According to r²SCAN, a (11-20)-oriented surface of Bi2Sb2Te3 (R-3m) (10.9 Å thin film) has a surface energy of 0.4 J/m2.

At the HISS level, a (11-20)-oriented surface of InZnVF6 (P312) (10.7 Å thin film) shows a net magnetic moment of 0.2 μB/atom.

According to r²SCAN, BaIrPtO6 (P312) has a net magnetic moment of 0.3 μB/atom.

At the PBEsol level, the (010) surface of Ba2SeTe (Pmmn) (10.2 Å film) shows an electron affinity of 2.6 eV.

According to r²SCAN, NbSn (Cmcm) has a volume of 21 Å³/atom.

At the PBEsol level, Rb2CaAgF6 (P4/mmm) shows a density of states within about 0.4 eV of the Fermi level of 0.220 states/eV per atom.

At the r²SCAN level, La6YS8 (I4/mmm) shows a lattice constant a of 8.278 Å and a lattice constant c of 11.71 Å.

According to HSE06, a (110)-oriented surface of Y2PtAg (P4/mmm) (9.9 Å thin film) (remark: doubtful) has a density of states within about 0.2 eV of the Fermi level of 0.603 states/eV per atom.